Calculated properties

H2 adsorbed on Si-terminated HfSi(210) (axes b < c < a) by detailed balance with unit sticking on RPBE//rev-vdW-DF2 (remark: the same calculation in rev-vdW-DF2 missed its lab check on binding energies) → log10 of the desorption rate constant in s⁻¹ (200 °C) 13.2, log10 of the desorption rate constant in s⁻¹ (300 °C) 13.4, log10 of the desorption rate constant in s⁻¹ (400 °C) 13.5
Al(CH3CH(CH2)CH3)3 adsorbed on Al/Co-terminated CoAl(110) by detailed balance with unit sticking on r2SCAN+rVV10//rev-vdW-DF2 (remark: the same calculation in rev-vdW-DF2 missed its lab check on binding energies; some starts fell apart, so it may be short-lived; the slab's lower magnetic state isn't used) → log10 of the desorption rate constant in s⁻¹ (200 °C) -3.8, log10 of the desorption rate constant in s⁻¹ (300 °C) 0.2, log10 of the desorption rate constant in s⁻¹ (400 °C) 3.0
atomic Zn adsorbed on Ru(0001) by detailed balance with unit sticking on rev-vdW-DF2 (remark: this method missed its lab check on binding energies) → log10 of the desorption rate constant in s⁻¹ (200 °C) -3.3, log10 of the desorption rate constant in s⁻¹ (300 °C) -0.3, log10 of the desorption rate constant in s⁻¹ (400 °C) 1.8
NH3* on Mo(110) by detailed balance with unit sticking on rev-vdW-DF2 (remark: this method missed its lab check on binding energies) → log10 of the desorption rate constant in s⁻¹ (200 °C) 4.3, log10 of the desorption rate constant in s⁻¹ (300 °C) 6.2, log10 of the desorption rate constant in s⁻¹ (400 °C) 7.5
single-atom Cl adsorbate on the mixed Hf+N termination of HfN(100) by detailed balance with unit sticking on r2SCAN+rVV10//rev-vdW-DF2 (remark: the same calculation in rev-vdW-DF2 missed its lab check on binding energies; the program warned about an electronic state) → log10 of the desorption rate constant in s⁻¹ (200 °C) -39.6, log10 of the desorption rate constant in s⁻¹ (300 °C) -30.3, log10 of the desorption rate constant in s⁻¹ (400 °C) -23.7
MoOCl2 on the Mo/Si-terminated (110) surface of tetragonal MoSi2 by detailed balance with unit sticking on optB88-vdW//rev-vdW-DF2 (remark: the same calculation in rev-vdW-DF2 missed its lab check on binding energies) → log10 of the desorption rate constant in s⁻¹ (200 °C) -28.2, log10 of the desorption rate constant in s⁻¹ (300 °C) -19.9, log10 of the desorption rate constant in s⁻¹ (400 °C) -14.1
AlH2I* on Cu(111) by detailed balance with unit sticking on optB88-vdW//rev-vdW-DF2 (remark: the same calculation in rev-vdW-DF2 missed its lab check on binding energies) → log10 of the desorption rate constant in s⁻¹ (200 °C) -2.7, log10 of the desorption rate constant in s⁻¹ (300 °C) 0.6, log10 of the desorption rate constant in s⁻¹ (400 °C) 2.9
Mo2N(001) slab (β phase, Mo/N termination) with Mo(C6H6)2 adsorbed by detailed balance with unit sticking on optB88-vdW//rev-vdW-DF2 (remark: the same calculation in rev-vdW-DF2 missed its lab check on binding energies) → log10 of the desorption rate constant in s⁻¹ (200 °C) -0.6, log10 of the desorption rate constant in s⁻¹ (300 °C) 2.5, log10 of the desorption rate constant in s⁻¹ (400 °C) 4.6
AlH2Cp adsorbed on Al-terminated Al3Ti(110) by detailed balance with unit sticking on optB88-vdW//rev-vdW-DF2 (remark: the same calculation in rev-vdW-DF2 missed its lab check on binding energies) → log10 of the desorption rate constant in s⁻¹ (200 °C) -4.6, log10 of the desorption rate constant in s⁻¹ (300 °C) -0.6, log10 of the desorption rate constant in s⁻¹ (400 °C) 2.1
CH3CH(CH3)NCCH2(ads) on NiSi(111) with Ni/Si termination by detailed balance with unit sticking on rev-vdW-DF2 (remark: this method missed its lab check on binding energies) → log10 of the desorption rate constant in s⁻¹ (200 °C) -8.1, log10 of the desorption rate constant in s⁻¹ (300 °C) -3.3, log10 of the desorption rate constant in s⁻¹ (400 °C) 0.1
SiCl3F surface species on a CoSi2(111) slab with silicon termination by detailed balance with unit sticking on r2SCAN+rVV10//rev-vdW-DF2 (remark: the same calculation in rev-vdW-DF2 missed its lab check on binding energies) → log10 of the desorption rate constant in s⁻¹ (200 °C) 12.4, log10 of the desorption rate constant in s⁻¹ (300 °C) 12.9, log10 of the desorption rate constant in s⁻¹ (400 °C) 13.3
IrH(PF3)4* on Ir(111) by detailed balance with unit sticking on r2SCAN+rVV10//rev-vdW-DF2 (remark: the same calculation in rev-vdW-DF2 missed its lab check on binding energies; some starts fell apart, so it may be short-lived) → log10 of the desorption rate constant in s⁻¹ (200 °C) 8.1, log10 of the desorption rate constant in s⁻¹ (300 °C) 9.7, log10 of the desorption rate constant in s⁻¹ (400 °C) 10.8
WCl5 adsorbed on W(110) by detailed balance with unit sticking on optB88-vdW//rev-vdW-DF2 (remark: the same calculation in rev-vdW-DF2 missed its lab check on binding energies; some starts fell apart, so it may be short-lived) → log10 of the desorption rate constant in s⁻¹ (200 °C) -40.0, log10 of the desorption rate constant in s⁻¹ (300 °C) -29.9, log10 of the desorption rate constant in s⁻¹ (400 °C) -22.8
AlH(CH3)F surface species on an Al3Ta(110) slab with aluminum termination by detailed balance with unit sticking on RPBE//rev-vdW-DF2 (remark: the same calculation in rev-vdW-DF2 missed its lab check on binding energies) → log10 of the desorption rate constant in s⁻¹ (200 °C) 3.3, log10 of the desorption rate constant in s⁻¹ (300 °C) 5.8, log10 of the desorption rate constant in s⁻¹ (400 °C) 7.5
CH3C(CH2)CH3* on Rh(111) by detailed balance with unit sticking on r2SCAN+rVV10//rev-vdW-DF2 (remark: the same calculation in rev-vdW-DF2 missed its lab check on binding energies; the slab's lower magnetic state isn't used) → log10 of the desorption rate constant in s⁻¹ (200 °C) 0.0, log10 of the desorption rate constant in s⁻¹ (300 °C) 3.0, log10 of the desorption rate constant in s⁻¹ (400 °C) 5.1
Ni(111) with adsorbed cyclo-CH2CH2CH2CH2CH2CH2 by detailed balance with unit sticking on r2SCAN+rVV10//rev-vdW-DF2 (remark: the same calculation in rev-vdW-DF2 missed its lab check on binding energies) → log10 of the desorption rate constant in s⁻¹ (200 °C) 7.7, log10 of the desorption rate constant in s⁻¹ (300 °C) 9.0, log10 of the desorption rate constant in s⁻¹ (400 °C) 9.8
Ti(N(CH3)2)2Cl2 adsorbed on Si-terminated C54-TiSi2(111) by detailed balance with unit sticking on r2SCAN+rVV10//rev-vdW-DF2 (remark: the same calculation in rev-vdW-DF2 missed its lab check on binding energies) → log10 of the desorption rate constant in s⁻¹ (200 °C) 2.7, log10 of the desorption rate constant in s⁻¹ (300 °C) 5.9, log10 of the desorption rate constant in s⁻¹ (400 °C) 8.1
CH3CHCH2 adsorbed on Ni-terminated δ-Ni2Si(100) (axes b < a < c) by detailed balance with unit sticking on rev-vdW-DF2 (remark: this method missed its lab check on binding energies) → log10 of the desorption rate constant in s⁻¹ (200 °C) 3.0, log10 of the desorption rate constant in s⁻¹ (300 °C) 5.4, log10 of the desorption rate constant in s⁻¹ (400 °C) 7.0
CH3CH2CHCH2 adsorbed on Si-terminated PtSi(011) (axes b < a < c) by detailed balance with unit sticking on rev-vdW-DF2 (remark: this method missed its lab check on binding energies) → log10 of the desorption rate constant in s⁻¹ (200 °C) -0.5, log10 of the desorption rate constant in s⁻¹ (300 °C) 2.7, log10 of the desorption rate constant in s⁻¹ (400 °C) 5.0
CH3CHO adsorbed on Ru/Si-terminated CsCl-type RuSi(110) by detailed balance with unit sticking on r2SCAN+rVV10//rev-vdW-DF2 (remark: the same calculation in rev-vdW-DF2 missed its lab check on binding energies) → log10 of the desorption rate constant in s⁻¹ (200 °C) 10.0, log10 of the desorption rate constant in s⁻¹ (300 °C) 11.4, log10 of the desorption rate constant in s⁻¹ (400 °C) 12.3
CH3NC(CH3)NCH2 adsorbed on Sc/Si-terminated ScSi(010) (axes c < a < b) by detailed balance with unit sticking on r2SCAN+rVV10//rev-vdW-DF2 (remark: the same calculation in rev-vdW-DF2 missed its lab check on binding energies; the program warned about an electronic state) → log10 of the desorption rate constant in s⁻¹ (200 °C) -18.3, log10 of the desorption rate constant in s⁻¹ (300 °C) -11.9, log10 of the desorption rate constant in s⁻¹ (400 °C) -7.4
SiCl3I(ads) on CoSi(100) with Co/Si termination by detailed balance with unit sticking on r2SCAN+rVV10//rev-vdW-DF2 (remark: the same calculation in rev-vdW-DF2 missed its lab check on binding energies; the slab's lower magnetic state isn't used) → log10 of the desorption rate constant in s⁻¹ (200 °C) 5.2, log10 of the desorption rate constant in s⁻¹ (300 °C) 7.1, log10 of the desorption rate constant in s⁻¹ (400 °C) 8.5
IrH(PF3)4(ads) on IrAl(110) with Al/Ir termination by detailed balance with unit sticking on optB88-vdW//rev-vdW-DF2 (remark: the same calculation in rev-vdW-DF2 missed its lab check on binding energies) → log10 of the desorption rate constant in s⁻¹ (200 °C) 10.1, log10 of the desorption rate constant in s⁻¹ (300 °C) 11.4, log10 of the desorption rate constant in s⁻¹ (400 °C) 12.2
CH3NC(CH3)NCH2(ads) on NiAl(110) with Al/Ni termination by detailed balance with unit sticking on RPBE//rev-vdW-DF2 (remark: the same calculation in rev-vdW-DF2 missed its lab check on binding energies) → log10 of the desorption rate constant in s⁻¹ (200 °C) 9.6, log10 of the desorption rate constant in s⁻¹ (300 °C) 11.2, log10 of the desorption rate constant in s⁻¹ (400 °C) 12.3
N(CH3)3/γ-TiAl(110) (Al-terminated) by detailed balance with unit sticking on rev-vdW-DF2 (remark: this method missed its lab check on binding energies) → log10 of the desorption rate constant in s⁻¹ (200 °C) 6.4, log10 of the desorption rate constant in s⁻¹ (300 °C) 8.1, log10 of the desorption rate constant in s⁻¹ (400 °C) 9.3
SiCl3OC(CH3)(CHC(CH3)(O)) on NiSi2(111) terminated by silicon by detailed balance with unit sticking on optB88-vdW//rev-vdW-DF2 (remark: the same calculation in rev-vdW-DF2 missed its lab check on binding energies; a lower, chelated state may have been missed) → log10 of the desorption rate constant in s⁻¹ (200 °C) 0.4, log10 of the desorption rate constant in s⁻¹ (300 °C) 3.6, log10 of the desorption rate constant in s⁻¹ (400 °C) 5.9
PF3* on Pt(111) by detailed balance with unit sticking on RPBE//rev-vdW-DF2 (remark: the same calculation in rev-vdW-DF2 missed its lab check on binding energies) → log10 of the desorption rate constant in s⁻¹ (200 °C) 6.2, log10 of the desorption rate constant in s⁻¹ (300 °C) 8.0, log10 of the desorption rate constant in s⁻¹ (400 °C) 9.2
CH2CCHCCH on Al-terminated θ-CuAl2(001) by detailed balance with unit sticking on optB88-vdW//rev-vdW-DF2 (remark: the same calculation in rev-vdW-DF2 missed its lab check on binding energies) → log10 of the desorption rate constant in s⁻¹ (200 °C) -16.7, log10 of the desorption rate constant in s⁻¹ (300 °C) -10.2, log10 of the desorption rate constant in s⁻¹ (400 °C) -5.7
Al(CH3CH(CH2)CH3)2(Me-amd) adsorbed on Al-terminated RuAl(100), Me-amd: N,N'-dimethylacetamidinate by detailed balance with unit sticking on optB88-vdW//rev-vdW-DF2 (remark: the same calculation in rev-vdW-DF2 missed its lab check on binding energies) → log10 of the desorption rate constant in s⁻¹ (200 °C) 0.7, log10 of the desorption rate constant in s⁻¹ (300 °C) 4.3, log10 of the desorption rate constant in s⁻¹ (400 °C) 6.8
atomic Cl adsorbed on Si-terminated ZrSi2(021) (axes c < a < b) by detailed balance with unit sticking on optB88-vdW//rev-vdW-DF2 (remark: the same calculation in rev-vdW-DF2 missed its lab check on binding energies) → log10 of the desorption rate constant in s⁻¹ (200 °C) -26.6, log10 of the desorption rate constant in s⁻¹ (300 °C) -19.5, log10 of the desorption rate constant in s⁻¹ (400 °C) -14.5
CO(ads) on RhAl(110) with Al/Rh termination by detailed balance with unit sticking on rev-vdW-DF2 (remark: this method missed its lab check on binding energies) → log10 of the desorption rate constant in s⁻¹ (200 °C) -3.6, log10 of the desorption rate constant in s⁻¹ (300 °C) -0.3, log10 of the desorption rate constant in s⁻¹ (400 °C) 2.0